cubic Au₄OS (P4̄3m) | MACE-MPA-0 (machine-learned potential) | atomic volume 21 A^3/atom
Lu (P63/mmc) | PBE+SOC | electronic DOS in a window of about ±0.2 eV centered on the Fermi energy 1.729 states/eV per atom | mean magnitude of the group velocity on the Fermi surface 2.823 10⁵ m/s